DFT results

orthorhombic Cu24Al7Pb (space group Imm2, No. 44), Pb in dilute solid solution | LDA | dopant solution energy 1.58 eV | enthalpy of solution of the dopant at saturation 1.58 eV | dopant relaxation volume 11.3 Å^3 | binding energy of the impurity-vacancy pair 0.45 eV